First-principles data

crystal, space group, method, remark, result
CsAg3O2, P-3m1, SevenNet-l3i5 (machine-learned potential), without LO-TO splitting, highest-frequency Γ mode without LO–TO splitting 534 1/cm
pyrochlore Lu2Zr2O7, -, DFT-PBEsol, -, elastic constant C44 83.07 GPa